Task: estimate the r2SCAN on HSE06 geometries result for the (Nb<sub>Zr</sub>–Cl<sub>O</sub>) defect complex in baddeleyite (ZrO<sub>2</sub>) (charge +1, spin 1/2, on the O site with 3 Zr at a mean 2.09 Å, about C1 symmetry, nucleus: Zr with 7 O at 2.05 to 2.26 Å, 3.48 Å from the atom with the most spin) (remark: hardly checked against measurements for such a metal; the isotropic part is numerically unsure by about 3 MHz; the isotropic part lacks core polarization; in a test radical the isotropic part was over 25% off the all-electron value).
Answer: isotropic hyperfine parameter a for zirconium-91 -6.61 MHz

Task: estimate the DD-PBE0 on HSE06 geometries result for the (F<sub>O</sub>–Al<sub>Zr</sub>) defect complex in ordered Hf<sub>0.5</sub>Zr<sub>0.5</sub>O<sub>2</sub> (space group Pc, No. 7) (polar orthorhombic phase, Hf and Zr in alternate (001) planes, charge +1, spin 1/2, on the O site with 2 Hf and 1 Zr at a mean 2.11 Å, about C1 symmetry, nucleus: Zr with 7 O at 2.08 to 2.26 Å, 3.6 Å from the atom with the most spin) (remark: a lower, rearranged state exists; the isotropic part is numerically unsure by about 3 MHz; the isotropic part lacks core polarization).
Answer: isotropic hyperfine parameter a for zirconium-91 5.21 MHz